Compound & Space group & Case & Method & Result \\
\hline
FeCo$_{2}$Al$_{3}$ & P4/mmm & (103) facet, top layer FeCo$_{2}$Al$_{3}$, then FeCo$_{2}$Al$_{3}$ & DFT (r2SCAN) & outward displacement of the outermost Al atoms relative to the slab centre 0.09 Å; outward displacement of the outermost Co atoms relative to the slab centre -0.02 Å; outward displacement of the outermost Fe atoms relative to the slab centre -0.07 Å \\
rock salt yttrium bismuthide & Fm$\bar{3}$m & (111) facet, top layer half a layer of Y, then Bi & r2SCAN+rVV10 & outward displacement of the outermost Y atoms relative to the slab centre -0.60 Å \\
GdPdSb & P6$_{3}$mc & (10$\bar{1}$0) facet, top layer PdSb, then 2 Gd & DFT (r2SCAN) & outward displacement of the outermost Pd atoms relative to the slab centre -0.23 Å; outward displacement of the outermost Sb atoms relative to the slab centre 0.04 Å \\
TbIrGe2 & Immm & (001) surface, ending in half a plane of Tb over 2 Ge & DFT (r2SCAN) & outward displacement of the outermost Tb atoms relative to the slab centre -0.42 Å \\
AgCu$_{2}$PS$_{4}$ & I$\bar{4}$2m & (001) facet, top layer half a layer of Cu, then 2 S & DFT (r2SCAN) & outward displacement of the outermost Cu atoms relative to the slab centre -1.03 Å \\
tetrarooseveltite (bismuth arsenate) & - & (101) facet, top layer Bi, then O & DFT (r2SCAN) & outward displacement of the outermost Bi atoms relative to the slab centre -0.21 Å \\
SrMg$_{2}$Bi$_{2}$ & P$\bar{3}$m1 & (10$\bar{1}$0) facet, top layer half a layer of Sr, then MgBi & r2SCAN+rVV10 & outward displacement of the outermost Sr atoms relative to the slab centre -0.34 Å \\
La$_{2}$NiO$_{3}$F$_{2}$ & Cccm & (010) facet, top layer half a layer of O, then F & r2SCAN+U & outward displacement of the outermost O atoms relative to the slab centre -0.27 Å \\
LiBa$_{2}$ReN$_{4}$ & P2$_{1}$/m & (100) facet, top layer 2 N, then Ba & DFT (r2SCAN) & outward displacement of the outermost N atoms relative to the slab centre -0.16 Å \\
Sc2Se3 & C2/c & (10-1) surface, ending in Sc2Se3 over Sc2Se3 & DFT (r2SCAN) & outward displacement of the outermost Sc atoms relative to the slab centre -0.11 Å \\
As$_{2}$SeS$_{2}$ & P2$_{1}$/c & (100) facet, top layer S, then As & r2SCAN+rVV10 & outward displacement of the outermost S atoms relative to the slab centre 0.12 Å \\
BaZnPF & P4/nmm & (101) facet, top layer P, then ZnF & DFT (r2SCAN) & outward displacement of the outermost P atoms relative to the slab centre -0.13 Å \\